Simulation summary

a shorted capacitor of wurtzite Ga0.67Sc0.33N (0001) between Al-ended RhAl(001) electrodes, 8 cation planes thick, ordered alloy with zigzag chains of the rarer cation, CsCl-type RhAl strained to fit the film, abrupt single-domain model, planes counted from the interface that the polarization points away from / r2SCAN+rVV10 (remark: not checked against measurements) / out-of-plane polar cation–anion displacement in cation layer 1 0.64 Å / out-of-plane polar cation–anion displacement in cation layer 2 0.62 Å / out-of-plane polar cation–anion displacement in cation layer 3 0.61 Å / out-of-plane polar cation–anion displacement in cation layer 4 0.61 Å / out-of-plane polar cation–anion displacement in cation layer 5 0.61 Å / out-of-plane polar cation–anion displacement in cation layer 6 0.61 Å
a shorted capacitor of wurtzite Al0.67Sc0.33N (0001) between Ti-ended TiN(111) electrodes, 8 cation planes thick, ordered alloy with zigzag chains of the rarer cation, rock-salt TiN strained to fit the film, abrupt single-domain model, with Hf in place of all the outermost cations at its top interface, polarized away from the top interface, planes counted from the interface that the polarization points away from / r2SCAN+rVV10 (remark: not checked against measurements; the electrode is strained by up to 5.6%) / out-of-plane polar cation–anion displacement in cation layer 1 1.06 Å / out-of-plane polar cation–anion displacement in cation layer 2 0.56 Å / out-of-plane polar cation–anion displacement in cation layer 3 0.54 Å / out-of-plane polar cation–anion displacement in cation layer 4 0.53 Å / out-of-plane polar cation–anion displacement in cation layer 5 0.54 Å / out-of-plane polar cation–anion displacement in cation layer 6 0.54 Å
a shorted capacitor of wurtzite Zn0.67Mg0.33O (0001) between N-ended ZrN(111) electrodes, 8 cation planes thick, ordered alloy with zigzag chains of the rarer cation, rock-salt ZrN strained to fit the film, abrupt single-domain model, planes counted from the interface that the polarization points away from / r2SCAN+rVV10 (remark: not checked against measurements; an electrode reconstructed) / out-of-plane polar cation–anion displacement in cation layer 1 0.58 Å / out-of-plane polar cation–anion displacement in cation layer 2 0.60 Å / out-of-plane polar cation–anion displacement in cation layer 3 0.59 Å / out-of-plane polar cation–anion displacement in cation layer 4 0.59 Å / out-of-plane polar cation–anion displacement in cation layer 5 0.59 Å / out-of-plane polar cation–anion displacement in cation layer 6 0.59 Å